1. Mg3Pd2Au2 (space group C2/m): r2SCAN calculated band gap with spin-orbit coupling 0.00 eV
2. AlIr₅Y₂B₂ (space group P4/mbm): r2SCAN calculated band gap with spin-orbit coupling 0.00 eV
3. InCa₂SbAs (space group P2₁/m): r²SCAN+rVV10 calculated band gap with spin-orbit coupling 0.00 eV
4. Hf3Pt12Cu (space group P4/mmm): r2SCAN calculated band gap with spin-orbit coupling 0.00 eV